First-principles data

crystal	system	method	remark	result
OH-terminated α-cristobalite SiO2(101) with 4.9 single Si-OH groups per nm²	band of the O-H stretch of OH bonded to Zn (one mode per cell) at the reacting site before the step Zn-O-H* + Hf(NMe2)4 → Zn-O-Hf(NMe2)3* + HNMe2 (earlier: ZnMe2 binds at O-H and loses Me as CH4, then H2O replaces the grafted group's Me with OH, releasing CH4), lateral cell size 1.6 nm²	DFT-PBEsol	-	average length of the stretching bonds 0.971 Å
clean Mo(110)	band of the W-F stretch of F bonded to Mo and W (2 modes per cell) at the reacting site before the step WF5* → WF4* + F* (earlier: WF6 dissociates at its bond to F), lateral cell size 1.1 nm²	DFT-PBEsol	-	average length of the stretching bonds 1.981 Å
amorphous Si3N4 surface terminated with 4.3 NH2 and 4.3 NH groups per nm²	band of the N-H stretch of NH bonded to two Si (one mode per cell) at the reacting site before the step N-H* + SiMe3(NMe2) → N-SiMe3* + HNMe2, lateral cell size 1.2 nm²	r²SCAN+rVV10	one small patch, and a learned potential made the glass	average length of the stretching bonds 1.010 Å; Cartesian force constant of the bonded pair projected onto the bond axis 42.4 eV/Å²
hydroxylated m-HfO2(-111) with 2.3 terminal and 2.3 bridging OH groups per nm²	band of the Hf-O stretch of OH bonded to Hf (mixed with the motion of the slab's own bonds; torsion of OH bonded to Hf; one mode per cell) at the reacting site before the step O-H* + ZrCl4 → O-ZrCl3* + HCl, lateral cell size 1.3 nm²	r²SCAN+rVV10	-	average length of the stretching bonds 2.037 Å; Cartesian force constant of the bonded pair projected onto the bond axis 12.6 eV/Å²
clean 2×1-reconstructed Si(001) surface	band of the Ge-H stretch of GeH bonded to three Si (one mode per cell) at the reacting site after the step NH3(g) → NH2* + H* (at neighbouring atoms of two dimers in one row (bare Ge and bare Ge)), lateral cell size 2.4 nm²	rev-vdW-DF2	the product may have lower forms	average length of the stretching bonds 1.546 Å
ruthenium(0001) carrying a quarter monolayer of oxygen in hcp hollows, (2×2)	band of the antisymmetric Ru-O stretch of O bonded to three Ru and Si (one mode per cell) at the reacting site after the step SiMe3(NMe2) → SiMe3* + NMe2*, lateral cell size 1.0 nm²	rev-vdW-DF2	the product may have lower forms	average length of the stretching bonds 2.203 Å
amorphous InGaZnO4 with 6.9 OH per nm²	band of the Ga-O stretch of OH bonded to Ga (mixed with the Sn-O stretch of O bonded to Ga, In and Sn; Ga-O stretch of O bonded to Ga, In and Sn; 2 modes per cell) at the reacting site after the step O-SnMe3* + H2O → O-SnMe2(OH)* + CH4 (earlier: SnMe4 binds at O-H and loses Me as CH4), 1.2 nm² cell	rev-vdW-DF2	one small patch, and a learned potential made the glass; the product may have lower forms	average length of the stretching bonds 1.821 Å
clean Ir(111)	band of the C-C stretch of CH bonded to two C and Ru (the lower in wavenumber of 2 such; one mode per cell) at the reacting site after the step RuCp2 → Ru(C5H5)* + C5H5*, lateral cell size 1.0 nm²	r²SCAN+rVV10	the product may have lower forms	average length of the stretching bonds 1.426 Å; Cartesian force constant of the bonded pair projected onto the bond axis 28.1 eV/Å²